DFT results

Calculations on Yb2Au3In5 (Cmc21) with DFT (r2SCAN) yield an average Bader charge of Yb of 1.42 e, an average Bader charge of Au of -1.32 e and an average Bader charge of In of 0.22 e.
Calculations on CaCrIn₅ (P4/mmm) with DFT (r2SCAN) yield an average Bader charge of Ca of 1.29 e, an average Bader charge of Cr of 0.35 e and an average Bader charge of In of -0.33 e.